First-principles data

Ga3Al2NP4 (Cm), (010) surface, 7.5 Å film / rMS-RPBEl / IP 5.5 eV